Calculated properties

With ωB97X-D3(BJ), we obtain for the metathesis reaction NbH2Cl3 + SiH4 → NbH3Cl2 + SiH3Cl in the gas phase a R_Nb–Cl (reacting bond in reactant 1) of 2.30 Å, a Nb-Cl Mayer BO (reacting bond, reactant 1) of 1.08, an atomic charge of Nb in the first reactant from Hirshfeld population analysis of 0.67 e, a Si–H interatomic distance for the bond undergoing reaction in the second reactant of 1.48 Å, a Mayer bond order in reactant 2 of the Si–H bond involved in the reaction of 0.96 and a Hirshfeld charge on Si in the second reactant of 0.29 e.

With ωB97X-D3(BJ), we obtain for the transition state of the gas-phase reaction CoCp(CO)2 + SiH(OSiH3)3 → CoH(CO)2 + Si(OSiH3)3(cyclo[CHCHCHCHCH]) (triplet path; second reactant: a molecular model of a hydride; surface modeled: silica) a length of the breaking Co–C bond of 2.17 Å, a Mayer bond index of the breaking Co···C bond of 0.77, a length of the breaking Si–H bond of 1.58 Å, a Mayer bond index of the breaking Si···H bond of 0.57, a distance between the Co and H atoms of the bond being made of 1.65 Å and a Mayer bond order (MBO) of the Co–H bond being formed of 0.36.

Calculations on gaseous PMe2(iPr) (name: isopropyldimethylphosphine) with binary-encounter-Bethe (BEB) theory on G0W0 levels//ωB97X-D3(BJ) (remark: not checked against measurements) yield an electron-impact ionization rate constant (Maxwellian EEDF, T_e = 2 eV) of 6.2e-16 m³/s, an electron-impact ionization rate constant (Maxwellian EEDF, T_e = 3 eV) of 4.5e-15 m³/s, an electron-impact ionization rate constant (Maxwellian EEDF, T_e = 5 eV) of 2.8e-14 m³/s and an electron-impact ionization rate constant (Maxwellian EEDF, T_e = 10 eV) of 1.4e-13 m³/s.

With r²SCAN with a full core hole, we obtain for an O atom (neighbours Zn at 1.93 Å (which has 3 O), Zn at 1.94 Å (4 O), Zn at 2.01 Å (4 O), Zn at 2.13 Å (4 O); 1.95 Å from the defect) at an O vacancy (charge +2; the missing O was bonded to 4 Zn; nearest metals Zn at 2.1 Å, Zn at 2.4 Å, Zn at 2.5 Å, Zn at 3.1 Å and Zn at 3.2 Å) in amorphous InZnO_x (In/Zn = 1/5) (smeared by 1 eV, energy axis anchored to the peak position measured for ZnO) (remark: not checked against measurements; a learned potential made the glass; includes a lasting rearrangement of the glass) an O K-edge XAS peak cross-section (1st of 2 peaks) of 1.18 Mb and an O K-edge absorption cross section at the 2nd of 2 peaks of 0.61 Mb.